Calculated properties

crystal & case & method & remark & result \\
\hline
silanol-terminated SiO₂ (α-cristobalite, (101) face) with 4.9 single ≡Si–OH sites per nm² & surface O atom (bonded to H, and to C of the adsorbate; accepting an H bond from O, donating an H bond to O; 1.0 Å above the adsorbate-free surface's top heavy atom) beside reacted C2H2 (turned into C2H3O (with OH from the slab, on Si)), adsorbed at an areal density of 0.61/nm² & r2SCAN on r2SCAN+rVV10 geometries & other products may be lower & net Bader charge of the oxygen atom in the ground state -1.24 e; Bader charge on O in the core-hole state, including the charge of the hole -0.76 e \\
m-HfO₂ & aluminum-for-hafnium substitution paired with a tin-for-hafnium substitution, charge state -1 & DFT-r2SCAN & - & mean QTAIM charge q(O) of 2 atoms 4.0 Å from the centre of the defect -1.34 e; net Bader charge of one hafnium atom located 4.6 Å from the centre of the defect 2.64 e \\
non-crystalline Al₂O₃ carrying 7.2 OH per nm² of surface & surface O atom (bonded to H and Al, and to B of the adsorbate; 0.2 Å below the adsorbate-free surface's top heavy atom) beside intact adsorbed BH3, adsorbed at an areal density of 0.90/nm² & r2SCAN on r2SCAN+rVV10 geometries & one small patch, and a learned potential made the glass; the surface is metastable, as it has a lower form; a bond of the surface opens & net Bader charge of the oxygen atom in the ground state -1.46 e; Bader charge on O in the core-hole state, including the charge of the hole -0.86 e \\